Simulation summary

I-42d ZnSnP2(110) on P-4m2 Ga2AsP(112) [zincblende (110)], fit 3
functional: r2SCAN+rVV10
work of separation: 1.90 J/m^2
closest approach of atoms across the junction: 2.34 Å
dipole-induced energy shift at the interface: 0.00 eV